DFT results

DFT-PBEsol gives Ta3CrRu4 [Im-3m] (on the lattice of V3CrRu4) a magnetization M of 0.4 μB/atom.

DFT-PBEsol predicts that CdN12Zn [P1] has a static relative permittivity of 6.

DFT-PBEsol predicts that Ag2In2Mg2Se5Te [P1] has a Voigt–Reuss–Hill shear modulus of 13.29 GPa, a modulus of elasticity (Hill average) of 36.53 GPa, a Poisson's ratio (Voigt–Reuss–Hill average) of 0.374, a speed of sound (longitudinal, polycrystalline) of 3.627 km s⁻¹ and a vt (polycrystal) of 1.624 km s⁻¹.

HISS+SOC gives GeLaPRu2 [I4mm] a D(E) averaged from about 0.2 eV below to about 0.2 eV above EF of 0.312 states/eV per atom.

r²SCAN+D3(BJ)-ATM gives SeTe3Zr4 [I4mm] a calculated energy band gap of 0.0 eV.

PET-MAD-S 1.6 (machine-learned potential) predicts that AlInLi2S3Se [Cm] has a Voigt–Reuss–Hill shear modulus of 21.52 GPa, a modulus of elasticity (Hill average) of 55.63 GPa, an ω_max(Γ) of the simulation cell of 445.9 cm^-1, an alloy formation enthalpy from the I-42m parent compounds Li2InAlSe4 and Li2InAlS4 of 2.725 meV atom⁻¹, a Poisson's ratio (Voigt–Reuss–Hill average) of 0.292 and a speed of sound (longitudinal, polycrystalline) of 4.833 km s⁻¹.

r²SCAN+SOC predicts that IrNbTa2 [P4/mmm] has an E_form of -0.4 eV atom⁻¹.

DFT-HSE06 gives Ge4Si3Sn [R3m] (remark: doubtful: it includes the strain energy of another functional's geometry) an E_form of 0.1 eV atom⁻¹.

r²SCAN+rVV10 predicts that Si2S3 [R-3m] (remark: without LO-TO splitting) has a highest optical phonon frequency at Γ of 498 cm^-1.

DFT (LDA) gives AlCaGaS2Se2 [P2_1] ((010) biaxial strain, ε = -1.6%) an elastic strain energy of 1.999 meV atom⁻¹ and a mean in-plane stress (negative in compression) of -1.360 GPa.

PET-OMat-S (machine-learned potential) predicts that AgAuBaCa [F-43m] has a lowest zone-centre optic mode frequency (negative when imaginary) of 41.51 cm^-1.

PBEsol+D3(BJ) gives La3Au3Bi2SbH3 [R3] (remark: doubtful: it includes the strain energy of another functional's geometry) an E_form of -0.7 eV atom⁻¹.

DFT-HSE06 predicts that CdMg5O6 [P4/mmm] (remark: doubtful: it includes the strain energy of another functional's geometry) has an E_form of -2.5 eV atom⁻¹.

DFT-HSE06 predicts that AlFeNiTa [I-4m2] has a D(E) averaged from about 0.4 eV below to about 0.4 eV above EF of 0.172 states/eV per atom, a spin polarization near EF of 69.27 % and a max. atomic spin moment ms of 1.674 μB.

HSEsol gives Ag3Zn [Pm-3m] (remark: without LO-TO splitting) a highest optical phonon frequency at Γ of 175 cm^-1.

BEEF-vdW gives vanadium(IV) oxide [P6_3mc] a calculated energy band gap of 0.0 eV. Experimentally, VO2 (monoclinic, P21/c) has a band gap of 0.7 eV (low-temperature semiconducting phase).